Simulation summary

According to DD-RSH-CAM, In on Mg's site in MgZn3Se4 [P-43m] (an ordered alloy) (remark: a lower state may be missing; a charge may not be stable; this method missed its lab check) has a transition level above valence band (+1/-1) of 3.33 eV and a transition level below conduction band (+1/-1) of 0.04 eV. At the G0W0 from r2SCAN + r2SCAN relaxation energies level, Ir_Al in ordered Ga0.25Al0.75P [P-43m] (chemically ordered alloy) (remark: spin-orbit coupling matters here, and is left out; less sure for a partly filled d or f shell; a doubtful quasiparticle; not converged with the cell's size; not checked against measurements) shows a transition level above valence band (+1/0) of 1.14 eV. According to HSE06, Au on Ga's site in zinc-blende GaAs [F-43m] (in its lowest form at each charge) (remark: the spin is unsure) has a transition level above valence band (0/-1) of 0.38 eV, a pressure coefficient of the transition level's height above the valence band (0/-1) of 0 meV/GPa and a pressure coefficient of the transition level's depth below the conduction band (0/-1) of 117 meV/GPa. Experiment gives GaAs (F-43m) a defect level above the valence band of 0.397 eV (for Au, acceptor, substitutional, DLTS). According to rev-vdW-DF2, Co adatom on a freestanding 1T-phase HfS2 monolayer (remark: its spin or shape changed in this method; such values missed their lab check) has a transition level above valence band (+2/+1) of -0.49 eV, a transition level below conduction band (+2/+1) of 1.72 eV and a transition level relative to the vacuum level (+2/+1) of -7.01 eV. According to HSE06, Ag_Si in zinc-blende Si0.5Ge0.5 (ordered alloy, total magnetic moment 1 μB for q = 0 and 2 μB for q = -1) (remark: the spin is unsure) has a transition level above valence band (0/-1) of 0.49 eV and a transition level below conduction band (0/-1) of 0.60 eV. At the DD-RSH-CAM level, Se_O in ceria (CeO2) [Fm-3m] (remark: r2SCAN misplaces the host's 4f levels; an unsure finite-size correction) shows a transition level above valence band (+6/0) of 2.59 eV and a transition level below conduction band (+6/0) of 2.54 eV. According to r2SCAN with HSE06 band edges, H_Se in ordered ZnSe0.25S0.75 [P-43m] (chemically ordered alloy) (remark: the host's gap may be too narrow; this method missed its lab check) has a transition level above valence band (+1/-1) of 2.23 eV and a transition level below conduction band (+1/-1) of 0.80 eV. According to DD-RSH-CAM, Pt_Al in ordered In0.75Al0.25As [P-43m] (chemically ordered alloy) (remark: spin-orbit coupling matters here, and is left out; less sure for a partly filled d or f shell; a lower state may be missing) has a transition level above valence band (+1/0) of 0.37 eV, a transition level below conduction band (+1/0) of 0.78 eV, a transition level above valence band (0/-1) of 0.88 eV and a transition level below conduction band (0/-1) of 0.28 eV.